Simulation summary

| Formula | Symmetry | Case | Theory | Result |
|---|---|---|---|---|
| Ca2Ba2IBr7 | Cm | - | r²SCAN+D3(BJ) | lowest optical phonon at the zone centre (negative if imaginary) 16.42 cm⁻¹ |
| In4P3Sb | R3m | - | optPBE-vdW | lowest optical phonon at the zone centre (negative if imaginary) 30.46 cm⁻¹ |
| HgSnSe2 | R3m | - | r²SCAN+rVV10 | lowest optical phonon at the zone centre (negative if imaginary) 25.34 cm⁻¹ |
| GaInAg2Ti2 | P-6m2 | - | PET-OMAD-S (machine-learned potential) | lowest optical phonon at the zone centre (negative if imaginary) 33.36 cm⁻¹ |
| Pb3PtSr | I4mm | at p = 5 GPa | HSE06 | lowest optical phonon at the zone centre (negative if imaginary) 33.15 cm⁻¹ |
| Cd2Cu | I4/mmm | - | PBEsol | lowest optical phonon at the zone centre (negative if imaginary) 84.66 cm⁻¹ |
| WZrGeS6 | P3m1 | - | rVV10 | lowest optical phonon at the zone centre (negative if imaginary) 26.24 cm⁻¹ |
| 3R-molybdenum diselenide | - | +1% uniaxial strain parallel to [1-100] | PET-MAD-S 1.6+D3(BJ) (machine-learned potential) | lowest optical phonon at the zone centre (negative if imaginary) 157.7 cm⁻¹ |
| CuTaGe | P63/mmc | - | PBEsol | lowest optical phonon at the zone centre (negative if imaginary) 70.38 cm⁻¹ |
| MgRb2SiSe4 | I-42m | - | PBEsol | lowest optical phonon at the zone centre (negative if imaginary) 55.96 cm⁻¹; mean electronic relative permittivity 4.839; long-wavelength refractive index (mean over directions) 2.200; birefringence (extraordinary less ordinary index) 0.140 |
| GaLi2 | Cmcm | -2% uniaxial strain parallel to [010] | HSE06 | lowest optical phonon at the zone centre (negative if imaginary) 72.92 cm⁻¹ |
| K2CsOBr | P4/mmm | - | PBEsol | lowest optical phonon at the zone centre (negative if imaginary) -36.96 cm⁻¹ |